Computed values

C12H14ClNO2S in P-1 by r2SCAN+rVV10 → dNN(C–H) 1.08 Å, dNN(C–O) 1.23 Å, dNN(C–N) 1.30 Å, closest C–C contact distance 1.38 Å, dNN(C–Cl) 1.74 Å, dNN(C–S) 1.75 Å
Sc3Rh4Bi in R-3m by DFT (r2SCAN) → dNN(Sc–Rh) 2.64 Å, dNN(Rh–Bi) 2.88 Å
CuMg2Nb2O8 in C2/c by r2SCAN+U → dNN(Nb–O) 1.83 Å, dNN(Cu–O) 1.92 Å, dNN(Mg–O) 1.98 Å
MgZnPo2 in I-42d by r2SCAN+rVV10 → dNN(Zn–Po) 2.73 Å, dNN(Mg–Po) 2.87 Å
Cs4AmO6 in R-3c by DFT (r2SCAN) → dNN(Am–O) 1.96 Å, dNN(Cs–O) 2.98 Å
Cu2GaSbS4 in Pmn2_1 by DFT (r2SCAN) → dNN(Ga–S) 2.26 Å, dNN(Cu–S) 2.30 Å, dNN(Sb–S) 2.59 Å
La2PtAu3Sn4 in P-4m2 by DFT (r2SCAN) → dNN(Au–Sn) 2.65 Å, dNN(Pt–Sn) 2.70 Å, dNN(La–Pt) 3.46 Å
Ba3AgSn in P21/m by DFT (r2SCAN) → closest Ag–Ag contact distance 2.89 Å, dNN(Ba–Ag) 3.34 Å, dNN(Ba–Sn) 3.62 Å
LaPt2SnSi in P4/nmm by DFT (r2SCAN) → dNN(Pt–Si) 2.38 Å, dNN(Pt–Sn) 2.77 Å, dNN(La–Pt) 3.29 Å
CsRbCuF4 in Cmcm by r2SCAN+U → dNN(Cu–F) 1.89 Å, dNN(Rb–F) 2.84 Å, dNN(Cs–F) 2.97 Å
C16H15NO2S in P-1 by r2SCAN+rVV10 → dNN(C–H) 1.08 Å, dNN(C–O) 1.21 Å, dNN(C–N) 1.31 Å, closest C–C contact distance 1.38 Å, dNN(N–S) 1.65 Å
Ca3CuAl3Sn2 in P-62m by DFT (r2SCAN) → dNN(Cu–Al) 2.75 Å, dNN(Al–Sn) 2.91 Å, dNN(Ca–Cu) 2.95 Å
USF in P4/nmm by DFT (r2SCAN) → dNN(U–F) 2.58 Å, dNN(U–S) 2.89 Å
YHf4Ir5 in P4/mmm by DFT (r2SCAN) → dNN(Hf–Ir) 2.73 Å, dNN(Y–Ir) 3.13 Å
Rb4MnBr6 in R-3c by r2SCAN+U+rVV10 → dNN(Mn–Br) 2.74 Å, dNN(Rb–Br) 3.33 Å
Sc2Mg2Hf3 in Cmmm by DFT (r2SCAN) → closest Hf–Hf contact distance 3.09 Å, closest Mg–Mg contact distance 3.09 Å, closest Sc–Sc contact distance 3.09 Å